DFT results

Q: What does one-shot HSE06 on r²SCAN+rVV10 orbitals and geometries give for a free-standing (0001) film of 9 cation layers cut from layered hexagonal (P63/mmc) AlN (clean slab, indexed to a 3.3 × 3.3 × 4.1 Å bulk cell) (remark: not checked against measurements; the k-mesh can miss a band edge)?
A: The average bulk-based EA of the two surfaces is 0.86 eV.

Task: estimate the LAK on r²SCAN geometries result for an O atom (bonded to 1 In, 1 Ga and 1 Zn at 1.82 to 2.20 Å) in amorphous indium gallium zinc oxide with an atomic ratio of In:Ga:Zn = 1:2:1 (melt-quench model no. 2, without defects) (remark: such values missed their lab check; a learned potential made the glass).
Answer: NQCC C_Q for ¹⁷O 4.94 MHz

Q: What does rev-vdW-DF2 give for a 5-atom Cu cluster on α-cristobalite SiO2(101) with 4.9 Si-CH3 per nm² (lowest form found, unreacted with the surface) (remark: the same calculation in r2SCAN+rVV10 missed its lab check)?
A: The cluster binding energy per atom vs. separated adatoms on the surface (positive = bound) is 1.58 eV, the reaction energy for cluster(N) → cluster(N−1) + isolated adatom, all adsorbed is 1.84 eV, the E$_{form}$ per atom (vs. bulk metal) is 1.76 eV, the energy released per atom on forming the adsorbed cluster from free gas-phase atoms (positive if exothermic) is 1.84 eV and the energy cost of dividing into two surface-bound clusters with 3 and 2 atoms is 1.68 eV.

Task: estimate the r²SCAN result for Mn diffusing interstitially in tantalum disilicide (P6$_{2}$22) (remark: not checked against measurements).
Answer: migration energy along [001] 2.17 eV, E$_{m}$ (3D) 2.32 eV and formation energy of the highest transition state for Mn migration, referenced to bulk Mn 4.54 eV

Q: What does DD-r²SCAN give for Re on Si's site in 4H-SiC (P63mc) (on the hexagonal site of Si, net spin 1 μB at charge 0 and 0 μB at charge -1) (remark: such values missed their lab check)?
A: The E$_{em}$^vert (e⁻ capture, initial q = 0) is 0.45 eV, the vertical defect-to-conduction-band transition energy, initial charge -1 is 0.92 eV, the vertical emission energy for radiative hole capture at charge state -1 is 2.58 eV and the vertical photoionization energy for hole emission from charge state 0 is 3.05 eV.

Task: estimate the LDA result for wurtzite Al$_{0.75}$Sc$_{0.25}$N co-doped with Mg (2.08% of cation sites) and Zr (2.08% of cation sites) (zero pressure, one Al$_{34}$Sc$_{12}$ZrMgN$_{48}$ SQS, single-domain state) (remark: the same calculation in r2SCAN+rVV10 missed its lab check).
Answer: piezoelectric modulus d$_{33}$ 20.8 pm/V, piezoelectric modulus d$_{31}$ -7.7 pm/V, piezoelectric modulus d$_{15}$ -3.0 pm/V and effective piezoelectric coefficient d33,f of a clamped film along c 11.37 pm/V

Q: What does transition-state theory on optB88-vdW//r²SCAN+rVV10 give for methoxo(methyl)bis(methylcyclopentadienyl)hafnium adsorbed on a full inhibitor layer of acetic acid (bound by AcOH + NH2* → C2H3O2* + NH3; 4.3 per nm²), less one molecule per cell, on amorphous Si3N4 with 4.3 NH2 and 4.3 NH per nm² (1.16 nm² cell) (remark: not checked against measurements; one patch of a glass that a learned potential made; the slab has a lower form; with estimated vibrations)?
A: The Arrhenius activation energy of molecular desorption at 250 °C is 1.22 eV, the log10 of the first-order rate constant for molecular desorption in s⁻¹ at 150 °C is 4.1, the log10 of the first-order rate constant for molecular desorption in s⁻¹ at 250 °C is 7.0 and the log10 of the first-order rate constant for molecular desorption in s⁻¹ at 350 °C is 8.8.

Q: What does PBEsol give for rutile-type TiO$_{2}$ with 1 Ga and 1 V substituted on the Ti sublattice per 8-formula-unit cell (most stable arrangement identified, P1 cell fully relaxed at 0 GPa) (remark: not checked against measurements)?
A: The ω$_{min}$ of the optical phonons at Γ (24-atom cell, nonanalytic term excluded) is 86 cm⁻¹ and the Gamma-point frequency of the top optical branch (24-atom cell, nonanalytic term omitted) is 826 cm⁻¹.

Q: What does transition-state theory on HSE06-D3(BJ)//r²SCAN+rVV10 give for the reaction O-H* + Ru(tmm)(CO)3 → O-Ru(CO)3(tmm·H)* (Ru(tmm)(CO)3 = tricarbonyl(trimethylenemethane)ruthenium) at a full inhibitor layer of acetylacetone (enol) (bound by Hacac + OH* → C5H7O2* + H2O; 2.8 per nm²), less one molecule per cell, on wurtzite CoO(0001) with 5.7 bridging OH per nm² (a model of native cobalt oxide) (10 Pa gas pressure, 1.40 nm² cell) (remark: not checked against measurements; from a constrained structure, not a true saddle; the true top may be higher; with estimated vibrations)?
A: The decadic logarithm of the rate coefficient in s⁻¹ for reaction out of the adsorbed state at 250 °C is -4.1.

Task: estimate the RPBE//rev-vdW-DF2 result for the elementary step COH* → CO* + H* at the Ni/Si-terminated (111) surface of NiSi.
Answer: forward barrier E$_{a}$,fwd, referenced to the adsorbed reactant 0.68 eV

Task: estimate the B3LYP-D4/C-PCM with no outer waters result for aqueous [Pt(C2H4NO2)(H2O)2]⁺ (square planar, singlet, ligand bound by 1 amine N and 1 carboxyl O; ligand, in any protonation state: glycinate).
Answer: Pt–O(carboxyl) bond length 1.994 Å, Pt–N_amine bond distance 2.020 Å, shortest platinum–water bond length 2.078 Å and longest Pt–OH2 bond length 2.094 Å

Task: estimate the PBEsol result for the band of the Ge-H stretch of GeH3 bonded to Si (mixed with the Si-H stretch of SiH bonded to three Si; one mode per cell) at the reacting site before the step GeH3* → GeH* + H2(g) (at two bonded surface atoms (Si-GeH3 and Si-H)) on Si(110) covered with hydrogen except at the reacting site (simulation cell of 1.3 nm²).
Answer: mean bond distance of the stretching bonds 1.533 Å

Q: What does CCSD(T)//ωB97X-D3(BJ) give for gaseous BCl3(NH3) (name: amminetrichloroboron) (remark: not checked against measurements; the ion is at best metastable)?
A: The negative-ion vertical detachment energy (ion made up of loosely held fragments) is 1.98 eV.

Task: estimate the scalar-relativistic r²SCAN result for the Sc + Sc system (two neutral atoms in free space) (lowest-energy electronic state found).
Answer: energy of the HOMO with the atoms 0.5 Å apart -7.04 eV, energy of the HOMO with the atoms 0.6 Å apart -7.96 eV, energy of the HOMO with the atoms 0.7 Å apart -6.46 eV, energy of the HOMO with the atoms 0.8 Å apart -4.89 eV, energy of the HOMO with the atoms 0.9 Å apart -4.96 eV and energy of the HOMO with the atoms 1 Å apart -4.19 eV

Q: What does PBE0-D3(BJ) give for gaseous Sc(EtCp)3?
A: The dipole moment is 0.89 D, the HOMO eigenvalue is -5.18 eV, the computed HOMO-LUMO energy gap is 3.85 eV, the ZPE is 1108.1 kJ mol⁻¹, the molar entropy under standard conditions of pressure, 298 K is 650 J/(mol K) and the harmonic frequency of the strongest IR band is 801 cm⁻¹.

Task: estimate the HSE06 result for La on Mo's site in 2H-MoSe2 (P63/mmc) (remark: the carriers may be the host's own; not converged with the cell's size; less sure for a partly filled d or f shell; not checked against measurements).
Answer: (0/−) charge transition level above the VBM 0.40 eV and (0/−) charge transition level below the CBM 1.01 eV

Task: estimate the rev-vdW-DF2 result for the elementary step CH$_{3}$NCH$_{2}$* → CH$_{2}$NCH$_{2}$* + H* at the Al/Co-terminated (110) surface of CoAl (remark: this method missed its lab check).
Answer: forward barrier E$_{a}$,fwd, referenced to the adsorbed reactant 0.74 eV and transition-state energy relative to the gas-phase reactant -1.26 eV

Q: What does r²SCAN+rVV10 give for the reaction Si-CH3 + HBr → Si-Br + CH4 of one molecule with one Si-CH3 bond in carbon-doped oxide (SiCOH) with two CH3 for every three Si (amorphous Si$_{27}$C$_{18}$O$_{45}$H$_{54}$ model) (attack on Si bonded to 3 O and 1 C, cleaving one 1.85 Å bond to C that carries 3 H and 1 Si, at 110°, 111° and 112° to that bond, site chosen for low TS energy) (remark: this method missed its lab check on reaction energies; the glass is a bond-switching model)?
A: The overall reaction energy from the separated molecule and glass to the reacted glass and gaseous by-product (negative if exothermic) is -1.09 eV.

Q: What does LDA give for ZrO$_{2}$:Zn (9.38 cat%) in the monoclinic P21/c phase with compensating V_O on 4.69% of sites (σ = 0, single SQS configuration, Zr$_{29}$Zn$_{3}$O$_{61}$) (remark: not checked against measurements)?
A: The average high-frequency dielectric constant ε$_{∞}$ is 5.15.

Task: estimate the RPBE + Boltzmann transport with electron-phonon scattering result for MgAg2Zn (Fm-3m) (remark: the same calculation in r2SCAN missed its lab check).
Answer: phonon contribution to the electrical resistivity at 295 K 5.68 uOhm cm and EMFP at 295 K (ρλ product / phonon-limited resistivity) 16.1 nm

Q: What does rev-vdW-DF2 on r²SCAN+rVV10 geometries give for one CH4 molecule in phosphorus-doped oxide (PSG) with 1 P per 8 Si (Si$_{32}$P$_{4}$O$_{74}$ cell) (at the bottleneck of one simulation cell, centered 2.08 Å from the nearest atom of the unperturbed glass, shortest guest–host contact H···O 2.08 Å) (remark: not checked against measurements; the glass is a bond-switching model)?
A: The E$_{a}$ for permeation (highest transition state on the easiest route through the glass vs. the free gas) is 1.31 eV and the migration energy E$_{m}$ (deepest site to the peak of the lowest-barrier path across the glass) is 1.63 eV.

Q: What does r²SCAN+rVV10 give for the reaction Rh* + 3 HCOOH(g) → Rh(HCOO)3(g) + 1.5 H2(g) at the added Rh atom (originally bonded to 3 Rh) on Rh(111) with an adatom (cell area 1.55 nm²) (remark: not checked against measurements; r2SCAN+rVV10's magnetism here may be an artefact)?
A: The overall reaction energy per removed atom is 0.52 eV.

Q: What does ωB97M-V/SMD//B3LYP-D4 give for aqueous Si(OH)2-O in the ring Si(OH)2O(SiH2O) (reactant state, dash marks the bond to be attacked)?
A: The Wiberg index of the scissile Si–O bond to the leaving group is 0.67, the IAO partial charge of the central Si is 1.96 e, the IAO charge on the leaving O is -1.05 e, the E(HOMO) is -11.445 eV and the E(LUMO) (may correspond to a diffuse state) is 0.662 eV.

Q: What does r²SCAN give for O vacancy in amorphous In–Zn–O with a cation ratio In:Zn of 5:1 (Fermi level at the conduction band edge, relative to ½O$_{2}$) (remark: a learned potential made the glass; not checked against measurements; some of its traps are shallow in r2SCAN, and may ionise in a larger cell)?
A: The root-mean-square deviation of the formation energy from its site average, charge 0 is 0.49 eV.

Task: estimate the LDA result for La,Nb-codoped polar orthorhombic HfO$_{2}$ (Pca2₁) with 3.12% La and 3.12% Nb on the cation sites (zero stress, single Hf$_{30}$LaNbO$_{64}$ SQS, homogeneous polarization switching via the tetragonal phase) (remark: not checked against measurements).
Answer: ferroelectric switching barrier 67.3 meV per formula unit, total energy change on polarization reversal with the dopant configuration frozen -3.7 meV per formula unit and c-axis spontaneous polarization, half the polarization change on switching 56.1 μC/cm2

Task: estimate the r²SCAN+rVV10 result for the etch step *TiF2 + HF(g) → *TiF2-F + H (on 1 F) (HF splitting its H-F bond) on fluorinated anatase TiO2(101), with 5.2 terminal F and 5.2 bridging F per nm² (1.16 nm² cell).
Answer: Ti-F distance at the transition state (a bond that the reaction forms) 2.05 Å, fluorine–hydrogen separation in the transition state for the bond that breaks 1.13 Å and TS imaginary frequency (lower bound) 320 cm⁻¹

Q: What does LAK on r²SCAN geometries give for an O atom (bonded to 3 Ga at 1.92 to 1.94 Å) in Ga$_{2}$O$_{3}$ with an amorphous structure (melt-quench model no. 1, without defects) (remark: such values missed their lab check; a learned potential made the glass)?
A: The NQCC C_Q for ¹⁷O is 5.53 MHz.

Q: What does LAK on r²SCAN geometries give for an O atom (bonded to 1 In and 3 Zn at 1.92 to 2.16 Å) in amorphous In-Zn oxide (In:Zn = 1:3) (defect-free, quenched sample 2) (remark: such values missed their lab check; a learned potential made the glass)?
A: The NQCC C_Q for ¹⁷O is -0.90 MHz.

Q: What does r²SCAN give for an O atom (neighbours Ga at 1.82 Å (which has 3 O), Ga at 1.88 Å (3 O), Zn at 2.01 Å (4 O); 2.4 Å from the defect) at an O vacancy holding one H (charge 0; as H on metal; the missing O was bonded to 1 In and 2 Ga; nearest metals Ga at 1.6 Å, In at 2.1 Å, Ga at 2.4 Å, In at 3.5 Å and Zn at 3.5 Å) in InGaZnO$_{4}$ (amorphous, low density, 5.53 g/cm³) (remark: not checked against measurements; a learned potential made the glass; this form is never the stable one in HSE06)?
A: The isotropic component of the ¹⁷O hyperfine tensor is -42.4 MHz, the principal value of A(¹⁷O) with the smallest magnitude is -30.8 MHz, the intermediate-magnitude principal value of the ¹⁷O hyperfine tensor is -31.3 MHz and the principal ¹⁷O hyperfine coupling constant of largest magnitude is -65.1 MHz.

Q: What does r²SCAN give for an O atom (neighbours Ga at 1.83 Å (which has 4 O), Ga at 1.91 Å (4 O), Zn at 1.93 Å (4 O)) in amorphous Ga-Zn oxide (Ga:Zn = 2:1) (defect-free, quenched sample 2) (remark: not checked against measurements; a learned potential made the glass)?
A: The initial-state O 1s core-level shift (CLS) from the mean O binding energy in the defect-free film is -0.04 eV.

Task: estimate the G0W0@r²SCAN + r²SCAN+rVV10 relaxation energies result for Ru at the W position in 2H-tungsten diselenide (remark: less sure for a partly filled d or f shell; a lower state may be missing; not converged with the cell's size; not checked against measurements).
Answer: (0/−) charge transition level above the VBM 1.32 eV

Task: estimate the transition-state theory on optB88-vdW//r²SCAN+rVV10 result for (cyclopentadienyl)tris(dimethylamido)hafnium adsorbed on a full inhibitor layer of bis(dimethylamino)dimethylsilane (bound by SiMe2(NMe2)2 → SiC4H12N* + C2H6N*; 1.3 per nm²) on W (110), bare (supercell area of 1.48 nm²) (remark: not checked against measurements; with estimated vibrations).
Answer: Arrhenius activation energy of molecular desorption at 250 °C 0.78 eV, log10 of the first-order rate constant for molecular desorption in s⁻¹ at 150 °C 9.8, log10 of the first-order rate constant for molecular desorption in s⁻¹ at 250 °C 11.6 and log10 of the first-order rate constant for molecular desorption in s⁻¹ at 350 °C 12.8